## amorphous In-Ga-Zn oxide (In:Ga:Zn = 1:4:1), O atom (bonded to 2 Ga and 1 Zn; 3.33 Å from the defect) at an O vacancy (charge +2; the missing O was bonded to 2 Ga and 1 Zn; nearest metals Ga at 1.6 Å, Ga at 2.4 Å, Zn at 2.7 Å, Ga at 3.0 Å and Ga at 3.5 Å)
DFT (r2SCAN) results
remark: such values missed their lab check; a learned potential made the glass; includes a lasting rearrangement of the glass
nuclear quadrupole coupling constant C_Q of ¹⁷O: 4.05 MHz
EFG asymmetry parameter η: 0.16

## amorphous ternary oxide containing gallium and zinc in a mole ratio of 1 to 5, O atom (bonded to 3 Ga; 2.86 Å from the defect) at an O vacancy (charge 0; the missing O was bonded to 1 Ga and 3 Zn; nearest metals Ga at 1.6 Å, Zn at 1.7 Å, Zn at 2.6 Å, Zn at 2.8 Å and Ga at 3.2 Å)
HSE06 on r2SCAN geometries results
remark: such values missed their lab check; a learned potential made the glass
nuclear quadrupole coupling constant C_Q of ¹⁷O: 5.66 MHz

## amorphous InGaZnO<sub>4</sub> generated with a cooling rate of 3 K/ps, O atom (bonded to 2 In and 2 Ga; 3.26 Å from the defect) at interstitial H (charge +1; as a hydroxyl; nearest metals Ga at 2.4 Å, Zn at 2.5 Å, In at 2.9 Å, Zn at 3.0 Å and Ga at 3.3 Å)
HSE06 on r2SCAN geometries results
remark: such values missed their lab check; a learned potential made the glass; the sign means little, as η is near 1
nuclear quadrupole coupling constant C_Q of ¹⁷O: 2.49 MHz

## amorphous ternary oxide containing gallium and zinc in a mole ratio of 5 to 1, O atom (bonded to 2 Ga and 1 Zn; 3.79 Å from the defect) at an O vacancy with one H 2.4 Å away (charge -1; as H on metal; the missing O was bonded to 3 Ga; the metals nearest to the vacant site are Ga at 1.5 Å, Ga at 1.7 Å, Ga at 2.1 Å, Ga at 3.1 Å and Zn at 3.4 Å)
HSE06 on r2SCAN geometries results
remark: such values missed their lab check; a learned potential made the glass; metals trap two of the electrons
nuclear quadrupole coupling constant C_Q of ¹⁷O: 6.10 MHz

## amorphous In-Ga-Zn oxide (In:Ga:Zn = 2:1:3), O atom (bonded to 1 Ga and 3 Zn; 2.92 Å from the defect) at interstitial H (charge +1; as a hydroxyl; nearest metals Ga at 2.4 Å, Zn at 2.6 Å, Zn at 2.7 Å, In at 2.7 Å and Ga at 3.0 Å)
LAK on r2SCAN geometries results
remark: such values missed their lab check; a learned potential made the glass; the sign means little, as η is near 1
nuclear quadrupole coupling constant C_Q of ¹⁷O: 1.95 MHz

## amorphous ternary oxide containing indium and gallium in a mole ratio of 1 to 5, O atom (bonded to 1 In and 3 Ga; 2.75 Å from the defect) at interstitial H (charge -1; as H on metal; nearest metals Ga at 1.5 Å, Ga at 2.7 Å, Ga at 2.8 Å, Ga at 2.9 Å and Ga at 3.1 Å)
DFT (r2SCAN) results
remark: such values missed their lab check; a learned potential made the glass; usually not the lowest form at this charge
nuclear quadrupole coupling constant C_Q of ¹⁷O: 2.91 MHz
EFG asymmetry parameter η: 0.23

## amorphous ternary oxide containing indium and zinc in a mole ratio of 1 to 1, O atom (bonded to 2 In and 1 Zn; 2.92 Å from the defect) at an O vacancy holding one H (charge +1; as H on metal; the missing O was bonded to 2 In and 2 Zn; nearest metals Zn at 1.9 Å, In at 2.1 Å, In at 2.2 Å, Zn at 2.3 Å and Zn at 3.0 Å)
HSE06 on r2SCAN geometries results
remark: such values missed their lab check; a learned potential made the glass
nuclear quadrupole coupling constant C_Q of ¹⁷O: 4.31 MHz

## amorphous In-Ga-Zn oxide (In:Ga:Zn = 2:3:1), O atom (bonded to 3 Ga at 1.84 to 2.32 Å), defect-free, quenched sample 4
DFT (r2SCAN) results
remark: such values missed their lab check; a learned potential made the glass
nuclear quadrupole coupling constant C_Q of ¹⁷O: 4.95 MHz
EFG asymmetry parameter η: 0.36

## amorphous 10:1:1 indium-gallium-zinc oxide, O atom (bonded to 3 In; 3.86 Å from the defect) at interstitial H (charge -1; as a hydroxyl; nearest metals Ga at 2.5 Å, In at 2.7 Å, In at 2.9 Å, In at 2.9 Å and In at 2.9 Å)
DFT (r2SCAN) results
remark: such values missed their lab check; a learned potential made the glass; metals trap two of the electrons, and in HSE06 such forms are almost never as stable as charge +1; the sign means little, as η is near 1
nuclear quadrupole coupling constant C_Q of ¹⁷O: 2.88 MHz
EFG asymmetry parameter η: 0.95

## amorphous ternary oxide containing indium and gallium in a mole ratio of 1 to 2, O atom (bonded to 3 In and 1 Ga; 3.40 Å from the defect) at interstitial H (charge +1; as a hydroxyl; nearest metals Ga at 2.3 Å, In at 2.6 Å, In at 2.6 Å, Ga at 2.7 Å and Ga at 2.7 Å)
DFT (r2SCAN) results
remark: such values missed their lab check; a learned potential made the glass
nuclear quadrupole coupling constant C_Q of ¹⁷O: 1.85 MHz
EFG asymmetry parameter η: 0.70

## amorphous 1:2:1 indium-gallium-zinc oxide, O atom (bonded to 2 Ga and 1 Zn; 3.88 Å from the defect) at an O vacancy holding one H (charge -1; as H on metal; the missing O was bonded to 2 In, 1 Ga and 1 Zn; nearest metals Zn at 1.9 Å, In at 2.3 Å, In at 2.3 Å, Ga at 2.5 Å and In at 3.4 Å)
LAK on r2SCAN geometries results
remark: such values missed their lab check; a learned potential made the glass; it may ionize in a larger cell; metals trap two of the electrons, and in HSE06 such forms are almost never as stable as charge +1
nuclear quadrupole coupling constant C_Q of ¹⁷O: 4.43 MHz

## amorphous Ga-Zn oxide (Ga:Zn = 1:1), O atom (bonded to 2 Ga and 1 Zn; 3.25 Å from the defect) at interstitial H (charge -1; as a hydroxyl; nearest metals Zn at 2.4 Å, Zn at 2.5 Å, Ga at 2.6 Å, Zn at 2.7 Å and Ga at 2.9 Å)
HSE06 on r2SCAN geometries results
remark: such values missed their lab check; a learned potential made the glass; metals trap two of the electrons
nuclear quadrupole coupling constant C_Q of ¹⁷O: 5.70 MHz

## amorphous ternary oxide containing indium and gallium in a mole ratio of 1 to 1, O atom (bonded to 2 In and 2 Ga; 3.87 Å from the defect) at an O vacancy holding one H (charge -1; as H on metal; the missing O was bonded to 3 In and 1 Ga; nearest metals Ga at 1.5 Å, In at 2.4 Å, In at 2.4 Å, In at 2.5 Å and Ga at 3.6 Å)
DFT (r2SCAN) results
remark: such values missed their lab check; a learned potential made the glass; it may ionize in a larger cell; metals trap two of the electrons, and in HSE06 such forms are almost never as stable as charge +1
nuclear quadrupole coupling constant C_Q of ¹⁷O: 4.05 MHz
EFG asymmetry parameter η: 0.19

## amorphous In2O3, O atom (bonded to 4 In at 2.10 to 2.19 Å), defect-free, quenched sample 7
DFT (r2SCAN) results
remark: such values missed their lab check; a learned potential made the glass
nuclear quadrupole coupling constant C_Q of ¹⁷O: -1.60 MHz
EFG asymmetry parameter η: 0.47

## amorphous ternary oxide containing gallium and zinc in a mole ratio of 2 to 1, O atom (bonded to 2 Ga and 1 Zn; 3.87 Å from the defect) at an O vacancy holding one H (charge +1; as H on metal; the missing O was bonded to 2 Ga and 1 Zn; nearest metals Ga at 1.7 Å, Zn at 2.0 Å, Ga at 2.5 Å, Zn at 2.9 Å and Ga at 3.1 Å)
HSE06 on r2SCAN geometries results
remark: such values missed their lab check; a learned potential made the glass; includes a lasting rearrangement of the glass
nuclear quadrupole coupling constant C_Q of ¹⁷O: 5.52 MHz

## amorphous 5:1:6 indium-gallium-zinc oxide, O atom (bonded to 1 In and 3 Zn at 1.92 to 2.14 Å), pristine, quenched model 7
HSE06 on r2SCAN geometries results
remark: such values missed their lab check; a learned potential made the glass; the sign means little, as η is near 1
nuclear quadrupole coupling constant C_Q of ¹⁷O: 2.02 MHz

## amorphous In-Ga-Zn oxide (In:Ga:Zn = 1:1:4), O atom (bonded to 1 In and 2 Ga; to 1 In, 1 Ga and 1 Zn without the defect; 3.71 Å from the defect) at interstitial H (charge -1; as a hydroxyl; nearest metals Ga at 2.4 Å, Ga at 2.6 Å, Ga at 2.6 Å, Zn at 2.7 Å and Zn at 2.8 Å)
HSE06 on r2SCAN geometries results
remark: such values missed their lab check; a learned potential made the glass; it may ionize in a larger cell; metals trap two of the electrons, and in HSE06 such forms are almost never as stable as charge +1; includes a lasting rearrangement of the glass
nuclear quadrupole coupling constant C_Q of ¹⁷O: -3.86 MHz

## amorphous In-Ga-Zn oxide (In:Ga:Zn = 3:2:1), O atom (bonded to 1 In, 1 Ga and 1 Zn; 2.65 Å from the defect) at interstitial H (charge -1; as H on metal; nearest metals In at 1.8 Å, Ga at 2.5 Å, Zn at 2.7 Å, In at 3.0 Å and Ga at 3.1 Å)
LAK on r2SCAN geometries results
remark: such values missed their lab check; a learned potential made the glass; usually not the lowest form at this charge
nuclear quadrupole coupling constant C_Q of ¹⁷O: 4.95 MHz

## amorphous ternary oxide containing indium and zinc in a mole ratio of 2 to 1, O atom (bonded to 1 In and 3 Zn; 3.79 Å from the defect) at two interstitial H from a split H2 (charge 0; as one H on metal and a hydroxyl; the metals nearest to either H are Zn at 1.8 Å, In at 2.0 Å, Zn at 2.5 Å, In at 2.6 Å and In at 2.6 Å)
DFT (r2SCAN) results
remark: such values missed their lab check; a learned potential made the glass
nuclear quadrupole coupling constant C_Q of ¹⁷O: -2.41 MHz
EFG asymmetry parameter η: 0.57

## amorphous ternary oxide containing indium and zinc in a mole ratio of 1 to 2, O atom (bonded to 1 In and 3 Zn; 3.95 Å from the defect) at an O vacancy with one H 2.9 Å away (charge -1; as H on metal; the missing O was bonded to 1 In and 3 Zn; the metals nearest to the vacant site are Zn at 1.5 Å, Zn at 1.6 Å, Zn at 1.9 Å, In at 2.7 Å and In at 2.9 Å)
DFT (r2SCAN) results
remark: such values missed their lab check; a learned potential made the glass; metals trap two of the electrons, and in HSE06 such forms are almost never as stable as charge +1
nuclear quadrupole coupling constant C_Q of ¹⁷O: 1.59 MHz
EFG asymmetry parameter η: 0.44

## amorphous In-Ga-Zn oxide (In:Ga:Zn = 1:1:2), O atom (bonded to 1 Ga and 2 Zn; 3.90 Å from the defect) at interstitial H (charge -1; as a hydroxyl; nearest metals Zn at 2.4 Å, Zn at 2.5 Å, Zn at 2.5 Å, Ga at 2.5 Å and Zn at 2.9 Å)
DFT (r2SCAN) results
remark: such values missed their lab check; a learned potential made the glass; it may ionize in a larger cell; metals trap two of the electrons, and in HSE06 such forms are almost never as stable as charge +1
nuclear quadrupole coupling constant C_Q of ¹⁷O: 4.20 MHz
EFG asymmetry parameter η: 0.15

## amorphous ternary oxide containing gallium and zinc in a mole ratio of 1 to 2, O atom (bonded to 1 Ga and 3 Zn; 3.33 Å from the defect) at an O vacancy (charge +2; the missing O was bonded to 4 Zn; nearest metals Zn at 1.9 Å, Zn at 2.1 Å, Zn at 2.4 Å, Zn at 3.0 Å and Zn at 3.3 Å)
HSE06 on r2SCAN geometries results
remark: such values missed their lab check; a learned potential made the glass; the sign means little, as η is near 1
nuclear quadrupole coupling constant C_Q of ¹⁷O: 3.05 MHz

## amorphous Ga2O3, O atom (bonded to 2 Ga at 1.79 to 1.83 Å), defect-free, quenched sample 5
HSE06 on r2SCAN geometries results
remark: such values missed their lab check; a learned potential made the glass
nuclear quadrupole coupling constant C_Q of ¹⁷O: 5.67 MHz

## amorphous ternary oxide containing indium and zinc in a mole ratio of 5 to 1, O atom (bonded to 4 In at 2.10 to 2.39 Å), pristine, quenched model 6
HSE06 on r2SCAN geometries results
remark: such values missed their lab check; a learned potential made the glass
nuclear quadrupole coupling constant C_Q of ¹⁷O: -4.46 MHz

## amorphous ternary oxide containing indium and gallium in a mole ratio of 3 to 1, O atom (bonded to 2 In and 1 Ga; 3.19 Å from the defect) at an O vacancy (charge +2; the missing O was bonded to 3 In; nearest metals In at 2.2 Å, In at 2.3 Å, In at 2.4 Å, Ga at 3.6 Å and Ga at 3.8 Å)
HSE06 on r2SCAN geometries results
remark: such values missed their lab check; a learned potential made the glass; includes a lasting rearrangement of the glass
nuclear quadrupole coupling constant C_Q of ¹⁷O: 5.04 MHz

## amorphous 1:3:6 indium-gallium-zinc oxide, O atom (bonded to 4 Zn; 3.17 Å from the defect) at interstitial H (charge -1; as a hydroxyl; nearest metals Zn at 2.2 Å, Zn at 2.4 Å, Ga at 2.4 Å, Zn at 2.7 Å and Zn at 2.8 Å)
LAK on r2SCAN geometries results
remark: such values missed their lab check; a learned potential made the glass; metals trap two of the electrons, and in HSE06 such forms are almost never as stable as charge +1; includes a lasting rearrangement of the glass
nuclear quadrupole coupling constant C_Q of ¹⁷O: -1.97 MHz

## amorphous 4:1:1 indium-gallium-zinc oxide, O atom (bonded to 1 In, 1 Ga and 2 Zn; 3.61 Å from the defect) at interstitial H (charge +1; as a hydroxyl; nearest metals Zn at 2.4 Å, Zn at 2.5 Å, In at 2.6 Å, Ga at 2.6 Å and Ga at 2.8 Å)
HSE06 on r2SCAN geometries results
remark: such values missed their lab check; a learned potential made the glass
nuclear quadrupole coupling constant C_Q of ¹⁷O: -3.00 MHz

## amorphous 3:1:1 indium-gallium-zinc oxide, O atom (bonded to 3 In and 1 Zn; 3.78 Å from the defect) at interstitial H (charge +1; as a hydroxyl; nearest metals In at 2.6 Å, Ga at 2.7 Å, In at 2.7 Å, In at 2.9 Å and In at 3.0 Å)
LAK on r2SCAN geometries results
remark: such values missed their lab check; a learned potential made the glass
nuclear quadrupole coupling constant C_Q of ¹⁷O: 2.25 MHz

## amorphous ternary oxide containing indium and gallium in a mole ratio of 2 to 1, O atom (bonded to 2 In and 2 Ga; 2.91 Å from the defect) at interstitial H (charge +1; as a hydroxyl; nearest metals In at 2.5 Å, In at 2.6 Å, In at 2.8 Å, Ga at 2.9 Å and In at 3.0 Å)
LAK on r2SCAN geometries results
remark: such values missed their lab check; a learned potential made the glass; includes a lasting rearrangement of the glass
nuclear quadrupole coupling constant C_Q of ¹⁷O: 2.05 MHz